DFT results

We ran DFT-LDA on SnTeS$_4$ (P2/m, no. 10) (applied [100]–[010] shear of +4.5%) (remark: doubtful) and found that its m$_h$* (harmonic average over directions) is 0.636 m₀.